Within r2SCAN, intermetallic CrFeCo4Al2 in R-3m is found to have a K0 of 206 GPa.
Within HSE06, intermetallic Sr2RuCuZn6 in C2/m is found to have a computed energy band gap of 0.0 eV.
V in Fm-3m was studied in EAM (force field), where its energy relative to bcc equals 157.6 meV/atom.
CH2ClI in Pna21 was studied in rVV10, where its lowest optical-branch frequency at the BZ center (negative for an imaginary mode) equals 14.68 1/cm.
Within r2SCAN, intermetallic Fe2CoPd3Ni2 in R3m (at 1.5 GPa) is found to have a magnetic moment per atom of 1.3 μ_B/atom.
the ruthenium cobalt lead oxide RuCoPbO6 in P312 was studied in PBEsol, where its magnetic moment per atom equals 0.1 μ_B/atom.
Within HISS+SOC, C4H4GaI3N2 in P-1 is found to have a computed energy band gap of 3.6 eV.
Within PBEsol, the scandium titanium germanide Sc2TiGe in Cmcm (on the lattice of TiNb2Ge) is found to have a density of states within about 0.2 eV of the Fermi energy of 1.210 states/eV per atom, a DOS spin polarization near EF of -14.29 % and a maximum local spin moment of 0.632 μ_B.